Formula & Space group & Case & Functional & Result \\
\hline
tetrataenite (NiFe) & - & Ga$_{\mathrm{Fe}}$ defect, 1 out of 16 & PBEsol+DMFT & largest lasting moment of a d shell in the paramagnet 2.112 μB; largest instantaneous moment of a d shell 2.508 μB \\
(10$\bar{1}$1) IrCo surface & R$\bar{3}$m, #166 & film thickness 9.1 Å & PBEsol+DMFT & largest lasting moment of a d shell in the paramagnet 0.947 μB; largest instantaneous moment of a d shell 1.689 μB; mass enhancement of the quasiparticles 2.031 \\
Co$_2$AgAl$_4$ & R3m, #160 & - & PBEsol+DMFT & largest lasting moment of a d shell in the paramagnet 0.407 μB; largest instantaneous moment of a d shell 1.448 μB; mass enhancement of the quasiparticles 1.679 \\
Hf2TaPt9 & P4/mmm & Mo substituting for Hf, 1 in 4 & PBEsol+DMFT & largest lasting moment of a d shell in the paramagnet 2.673 μB; largest instantaneous moment of a d shell 3.042 μB \\